First-principles data

rev-vdW-DF2 gives adsorbed Co(CH3CH(CH2)NC(CH3)NCH(CH3)CH3) on Co(0001) a shortest bond between an Co atom of the adsorbate and an Co atom of the surface of 2.23 angstrom, a shortest C–Co bond length between adsorbate and surface of 2.07 angstrom, a shortest H–Co bond length between adsorbate and surface of 1.80 angstrom, a shortest N–Co bond length between adsorbate and surface of 2.03 angstrom, a length of the C–H bond in the adsorbed state of 1.15 angstrom and a largest C-C bond length inside the adsorbate of 1.54 angstrom.